Calculated properties

formula & functional & remark & result \\
\hline
MoS$_2$/PbI$_2$ bilayer & r²SCAN+rVV10 with HSE06 band edges & this method failed a lab check: barrier for holes & valence band offset of PbI$_2$ with respect to MoS$_2$ -0.559 eV \\
CaI2 on MoSeTe & r²SCAN+rVV10 with HSE06 band edges & this method failed a lab check: barrier for holes & valence band offset of MoSeTe with respect to CaI$_2$ 2.12 eV \\
ZrSeS on MoTe2 & r²SCAN+rVV10 with HSE06 band edges & this method failed a lab check: barrier for holes & valence band offset of MoTe$_2$ with respect to ZrSeS 1.02 eV \\
Sb$_2$Te$_3$/In2Se3-down bilayer & r²SCAN+rVV10 with HSE06 band edges & this method failed a lab check: barrier for holes & valence band offset of In$_2$Se$_3$-down with respect to Sb$_2$Te$_3$ -0.187 eV \\
WSe$_2$/HfS$_3$ bilayer & r²SCAN+rVV10 with HSE06 band edges & this method failed a lab check: barrier for holes & valence band offset of HfS$_3$ with respect to WSe$_2$ -1.28 eV \\
Cu$_2$WS$_4$/BiOBr bilayer & r²SCAN+rVV10 with HSE06 band edges & this method failed a lab check: barrier for holes & valence band offset of BiOBr with respect to Cu$_2$WS$_4$ -1.56 eV \\
Sb$_2$Te$_3$/GeH bilayer & r²SCAN+rVV10 with HSE06 band edges & this method failed a lab check: barrier for holes & valence band offset of GeH with respect to Sb$_2$Te$_3$ 0.0578 eV \\
BiITe/PtSeS bilayer & r²SCAN+rVV10 with HSE06 band edges & this method failed a lab check: barrier for holes & valence band offset of PtSeS with respect to BiITe -0.800 eV \\
CdPSe3 on BiClTe & r²SCAN+rVV10 with HSE06 band edges & this method failed a lab check: barrier for holes & valence band offset of BiClTe with respect to CdPSe$_3$ 0.261 eV \\
MoSe$_2$/phosphorene bilayer & r²SCAN+rVV10 with HSE06 band edges & this method failed a lab check: barrier for holes & valence band offset of phosphorene with respect to MoSe$_2$ 0.238 eV \\
PtSSe/ZrSSe bilayer & r²SCAN+rVV10 with HSE06 band edges & this method failed a lab check: barrier for holes & valence band offset of ZrSSe with respect to PtSSe -0.256 eV \\
Mo0.25W0.75Se2 on Sb2Te3 & r²SCAN+rVV10 with HSE06 band edges & this method failed a lab check: barrier for holes & valence band offset of Sb$_2$Te$_3$ with respect to Mo$_{0.25}$W$_{0.75}$Se$_2$ 0.193 eV \\
MoSe$_2$/WSSe bilayer & r²SCAN+rVV10 with HSE06 band edges & this method failed a lab check: barrier for holes & valence band offset of WSSe with respect to MoSe$_2$ 0.385 eV \\
Mo$_x$W$_{1-x}$S$_2$ (x = 0.75)/WSeS bilayer & r²SCAN+rVV10 with HSE06 band edges & this method failed a lab check: barrier for holes & valence band offset of WSeS with respect to Mo$_{0.75}$W$_{0.25}$S$_2$ 0.234 eV \\
HfSe$_2$/MoS$_2$ bilayer & r²SCAN+rVV10 with HSE06 band edges & this method failed a lab check: barrier for holes & valence band offset of MoS$_2$ with respect to HfSe$_2$ -0.364 eV \\
YOBr/arsenene bilayer & r²SCAN+rVV10 with HSE06 band edges & this method failed a lab check: barrier for holes & valence band offset of arsenene with respect to YOBr 2.40 eV \\
CaFI/ZrNBr bilayer & r²SCAN+rVV10 with HSE06 band edges & this method failed a lab check: barrier for holes & valence band offset of ZrNBr with respect to CaFI -0.0105 eV \\
MoTe$_2$/PtSSe bilayer & r²SCAN+rVV10 with HSE06 band edges & this method failed a lab check: barrier for holes & valence band offset of PtSSe with respect to MoTe$_2$ -0.861 eV \\
PtSeS on PtS2 & r²SCAN+rVV10 with HSE06 band edges & this method failed a lab check: barrier for holes & valence band offset of PtS$_2$ with respect to PtSeS -0.183 eV \\
ZrNBr/PtTeS bilayer & r²SCAN+rVV10 with HSE06 band edges & this method failed a lab check: barrier for holes & valence band offset of PtTeS with respect to ZrNBr 0.516 eV \\
LaOBr/GaSe bilayer & r²SCAN+rVV10 with HSE06 band edges & this method failed a lab check: barrier for holes & valence band offset of GaSe with respect to LaOBr 1.59 eV \\
CaFI/WTeSe bilayer & r²SCAN+rVV10 with HSE06 band edges & this method failed a lab check: barrier for holes & valence band offset of WTeSe with respect to CaFI 1.66 eV \\
In2Se3-tet/BiI$_3$ bilayer & r²SCAN+rVV10 with HSE06 band edges & this method failed a lab check: barrier for holes & valence band offset of BiI$_3$ with respect to In$_2$Se$_3$-tet -1.31 eV \\
PtTeSe/antimonene bilayer & r²SCAN+rVV10 with HSE06 band edges & this method failed a lab check: barrier for holes & valence band offset of antimonene with respect to PtTeSe 0.446 eV \\